Task: estimate the harmonic transition-state theory on optB88-vdW//rev-vdW-DF2 result for SiCl4* → SiCl3* + Cl* on Ni/Si-terminated NiSi(111) with 1.7 preadsorbed CH2CHCH2 per nm² (in-plane cell area 1.16 nm²) (remark: the same calculation in rev-vdW-DF2 missed its lab check on clean surfaces' barriers; DFT didn't follow the whole path; may be too fast, as any rise to the separated fragments isn't counted).
Answer: base-10 logarithm of the forward reaction rate constant in s⁻¹ at 200 °C 7.6, base-10 logarithm of the forward reaction rate constant in s⁻¹ at 300 °C 8.4, base-10 logarithm of the forward reaction rate constant in s⁻¹ at 400 °C 9.0 and log10 of the reactive uptake coefficient at 300 °C, excluding site blocking by the layer -2.4

Task: estimate the harmonic transition-state theory on optB88-vdW//rev-vdW-DF2 result for the elementary step H2O(ads) → OH(ads) + H(ads) on Mo(110) at a toluene precoverage of 1.1 nm⁻² (in-plane cell area 1.75 nm²) (remark: the same calculation in rev-vdW-DF2 missed its lab check on clean surfaces' barriers).
Answer: base-10 logarithm of the forward reaction rate constant in s⁻¹ at 200 °C 9.5, base-10 logarithm of the forward reaction rate constant in s⁻¹ at 300 °C 10.0, base-10 logarithm of the forward reaction rate constant in s⁻¹ at 400 °C 10.3 and lg(k_rev/s⁻¹) at 300 °C, site-normalised, unit coverages -2.4

Task: estimate the harmonic transition-state theory on optB88-vdW//rev-vdW-DF2 result for the elementary step HCN* → CH* + N* on Si-terminated WSi2(112) (tetragonal phase) at an initial N* coverage of 12.1 nm⁻² (in-plane cell area 1.24 nm²) (remark: the same calculation in rev-vdW-DF2 missed its lab check on clean surfaces' barriers; the surface itself rearranges; the layer rearranges into a lower form than its reference; the layer has a lower arrangement that the search missed; the barrier may be too high, as the path starts above the reactants' lowest state; the saddle has no imaginary mode on a rigid slab; counts from the reactant's rearranged layer; the top may be too high, as its layer is in a higher form than the reactant's; may include a further rebuilding of the surface; a lower path, on which other bonds change too, may exist; the barrier may be too low, as DFT didn't follow the whole path).
Answer: base-10 logarithm of the forward reaction rate constant in s⁻¹ at 200 °C -5.9, base-10 logarithm of the forward reaction rate constant in s⁻¹ at 300 °C -2.6 and base-10 logarithm of the forward reaction rate constant in s⁻¹ at 400 °C -0.3

Task: estimate the harmonic transition-state theory on rev-vdW-DF2 result for the reaction Pt(CH3)3(Cp)* → Pt(CH2)(CH3)2(Cp)* + H* on Si-terminated PtSi(011) (axes b < a < c) precovered with 3.8 N(CH3)2 per nm² (in-plane cell area 1.58 nm²) (remark: this method missed its lab check on clean surfaces' barriers; may be too fast, as any rise to the separated fragments isn't counted).
Answer: base-10 logarithm of the forward reaction rate constant in s⁻¹ at 200 °C -4.0, base-10 logarithm of the forward reaction rate constant in s⁻¹ at 300 °C -1.1, base-10 logarithm of the forward reaction rate constant in s⁻¹ at 400 °C 0.9 and log10 of the reactive uptake coefficient at 300 °C, excluding site blocking by the layer -15.2

Q: What does harmonic transition-state theory on rev-vdW-DF2 give for HF(ad) → F(ad) + H(ad) on the Si-terminated tetragonal MoSi2(112) slab pre-dosed with 9.7 F per nm² (in-plane cell area 1.24 nm²) (remark: this method missed its lab check on clean surfaces' barriers; the surface itself rearranges; may include a further rebuilding of the surface)?
A: The base-10 logarithm of the forward reaction rate constant in s⁻¹ at 200 °C is 6.6, the base-10 logarithm of the forward reaction rate constant in s⁻¹ at 300 °C is 7.5, the base-10 logarithm of the forward reaction rate constant in s⁻¹ at 400 °C is 8.2, the lg(k_rev/s⁻¹) at 300 °C, site-normalised, unit coverages is 2.2 and the log10 of the reactive uptake coefficient at 300 °C, excluding site blocking by the layer is -4.6.

Q: What does harmonic transition-state theory on rev-vdW-DF2 give for the reaction Ir(cyclo[CCHCHCHCH])(CO)2* → Ir(CO)2* + cyclo[CCHCHCHCH]* on Ir(211) (remark: this method missed its lab check on barriers; an adsorbate's ring lies on the surface, and has nearly left its metal; no saddle, and the path may rise further)?
A: The base-10 logarithm of the forward reaction rate constant in s⁻¹ at 200 °C is 7.4, the base-10 logarithm of the forward reaction rate constant in s⁻¹ at 300 °C is 8.3 and the base-10 logarithm of the forward reaction rate constant in s⁻¹ at 400 °C is 8.9.

Task: estimate the harmonic transition-state theory on rev-vdW-DF2 result for the reaction Rh(C2H4)2(acac)* → Rh(C2H4)2* + acac* on Rh(211) precovered with 7.9 O per nm² (1.78 nm² cell, acac: acetylacetonate) (remark: this method missed its lab check on clean surfaces' barriers; the surface itself rearranges; the barrier may be too high, as the path starts above the reactants' lowest state; the saddle has no imaginary mode on a rigid slab; the layer rearranges into a higher form than its reference, and a lower one may exist; DFT didn't follow the whole path; may be too fast, as any rise to the separated fragments isn't counted).
Answer: base-10 logarithm of the forward reaction rate constant in s⁻¹ at 200 °C -2.5, base-10 logarithm of the forward reaction rate constant in s⁻¹ at 300 °C 0.2 and base-10 logarithm of the forward reaction rate constant in s⁻¹ at 400 °C 2.1

Q: What does harmonic transition-state theory on RPBE//rev-vdW-DF2 give for the reaction Sc(N(CH3)2)2* + H* → Sc(N(CH3)2)* + HN(CH3)2* on Sc/Si-terminated ScSi(010) (axes c < a < b) (remark: the saddle is only one stage's, and another may be higher; a lower minimum lies just before the saddle; DFT didn't follow the whole path)?
A: The 200 °C forward rate constant per site at unit coverages, log10(k/s⁻¹) is 0.5, the 300 °C forward rate constant per site at unit coverages, log10(k/s⁻¹) is 3.0 and the 400 °C forward rate constant per site at unit coverages, log10(k/s⁻¹) is 4.8.

Q: What does harmonic transition-state theory on optB88-vdW//rev-vdW-DF2 give for the reaction HN(CH3)2* → N(CH3)2* + H* on Al-terminated Ni2Al3(10-11) (remark: the same calculation in rev-vdW-DF2 missed its lab check on barriers)?
A: The base-10 logarithm of the forward reaction rate constant in s⁻¹ at 200 °C is 7.6, the base-10 logarithm of the forward reaction rate constant in s⁻¹ at 300 °C is 8.7, the base-10 logarithm of the forward reaction rate constant in s⁻¹ at 400 °C is 9.4, the lg(k_rev/s⁻¹) at 300 °C, site-normalised, unit coverages is 1.2 and the reactive sticking coefficient at 300 °C (log10) is 0.0.

Task: estimate the harmonic transition-state theory on r2SCAN+rVV10//rev-vdW-DF2 result for the reaction TiCpCl3* + SiH3* → TiCpCl2* + SiH3Cl* on Si/Ti-terminated C54-TiSi2(131) (axes a < b < c) (remark: the same calculation in rev-vdW-DF2 missed its lab check on barriers; a much lower path may exist).
Answer: 200 °C forward rate constant per site at unit coverages, log10(k/s⁻¹) -9.9, 300 °C forward rate constant per site at unit coverages, log10(k/s⁻¹) -6.0, 400 °C forward rate constant per site at unit coverages, log10(k/s⁻¹) -3.2 and lg(k_rev/s⁻¹) at 300 °C, site-normalised, unit coverages -8.9

Q: What does harmonic transition-state theory on r2SCAN+rVV10//rev-vdW-DF2 give for the surface step Si3H8* + F* → SiH3SiH2SiH2* + HF* on the Si-terminated TaSi2(10-12) surface carrying 15.7 preadsorbed F per nm² (in-plane cell area 1.53 nm²) (remark: the same calculation in rev-vdW-DF2 missed its lab check on clean surfaces' barriers; the surface itself rearranges; the layer rearranges into a lower form than its reference; an adsorbed state may be short-lived; it may split as it lands; the layer rearranges into a higher form than its reference, and a lower one may exist; the layer has a lower arrangement that the search missed; the barrier may be far too high, as the path may not begin at the reactant's lowest pose; the search may have missed a lower arrangement of the layer; may include a further rebuilding of the surface)?
A: The 200 °C forward rate constant per site at unit coverages, log10(k/s⁻¹) is -26.7, the 300 °C forward rate constant per site at unit coverages, log10(k/s⁻¹) is -19.8 and the 400 °C forward rate constant per site at unit coverages, log10(k/s⁻¹) is -15.0.

Q: What does harmonic transition-state theory on rev-vdW-DF2 give for the reaction Al(N(CH3)2)3Cl* → Al(N(CH3)2)2Cl* + N(CH3)2* on Al/Cu-terminated η2-CuAl(001) (axes b < c < a) (remark: this method missed its lab check on barriers; DFT didn't follow the whole path)?
A: The base-10 logarithm of the forward reaction rate constant in s⁻¹ at 200 °C is 5.0, the base-10 logarithm of the forward reaction rate constant in s⁻¹ at 300 °C is 6.4, the base-10 logarithm of the forward reaction rate constant in s⁻¹ at 400 °C is 7.5 and the lg(k_rev/s⁻¹) at 300 °C, site-normalised, unit coverages is 3.1.

Task: estimate the harmonic transition-state theory on r2SCAN+rVV10//rev-vdW-DF2 result for the reaction (CH3)2NNH2* → N(CH3)2* + NH2* on Ru(0001) precovered with 1.3 hfac per nm² (1.59 nm² cell, hfac: hexafluoroacetylacetonate) (remark: the same calculation in rev-vdW-DF2 missed its lab check on clean surfaces' barriers; may be too fast, as any rise to the separated fragments isn't counted).
Answer: base-10 logarithm of the forward reaction rate constant in s⁻¹ at 200 °C 7.0, base-10 logarithm of the forward reaction rate constant in s⁻¹ at 300 °C 8.1 and base-10 logarithm of the forward reaction rate constant in s⁻¹ at 400 °C 8.9

Q: What does harmonic transition-state theory on optB88-vdW//rev-vdW-DF2 give for the reaction Zr(MeCp)* + H* → Zr* + MeCpH* on Si-terminated ZrSi2(021) (axes c < a < b) (MeCpH: 1-methylcyclopentadiene) (remark: the same calculation in rev-vdW-DF2 missed its lab check on barriers; the path's real top is probably higher; only an estimate, as no saddle converged)?
A: The 200 °C forward rate constant per site at unit coverages, log10(k/s⁻¹) is -18.6, the 300 °C forward rate constant per site at unit coverages, log10(k/s⁻¹) is -12.9, the 400 °C forward rate constant per site at unit coverages, log10(k/s⁻¹) is -8.9 and the lg(k_rev/s⁻¹) at 300 °C, site-normalised, unit coverages is 6.9.

Task: estimate the harmonic transition-state theory on RPBE//rev-vdW-DF2 result for formation of cyclo[C(CF3)CHC(CF3)OSiO]* and H* from cyclo[C(CF3)CHC(CF3)OSiHO]* on the Cu(111) facet.
Answer: base-10 logarithm of the forward reaction rate constant in s⁻¹ at 200 °C 13.0, base-10 logarithm of the forward reaction rate constant in s⁻¹ at 300 °C 13.1, base-10 logarithm of the forward reaction rate constant in s⁻¹ at 400 °C 13.1 and lg(k_rev/s⁻¹) at 300 °C, site-normalised, unit coverages 7.7

Task: estimate the harmonic transition-state theory on r2SCAN+rVV10//rev-vdW-DF2 result for *SiCl3CH3 → *SiCl2CH3 + *Cl over Co(0001) (remark: the same calculation in rev-vdW-DF2 missed its lab check on barriers; further bonds break past the saddle).
Answer: base-10 logarithm of the forward reaction rate constant in s⁻¹ at 200 °C 5.1, base-10 logarithm of the forward reaction rate constant in s⁻¹ at 300 °C 6.3, base-10 logarithm of the forward reaction rate constant in s⁻¹ at 400 °C 7.2, lg(k_rev/s⁻¹) at 300 °C, site-normalised, unit coverages -8.5 and reactive sticking coefficient at 300 °C (log10) -4.8